DFT results

optB88-vdW gives a Sn_Nb center in Ti2NbB4 in Immm (1-in-5 replacement) a density of states within about 0.4 eV of the Fermi level of 0.309 states/eV per atom.
LDA predicts that an Au_Pd center (4-fold site) in La2Pd3AgP4 in C222 (1-in-9 replacement) has a density of states within about 0.4 eV of the Fermi level of 0.343 states/eV per atom.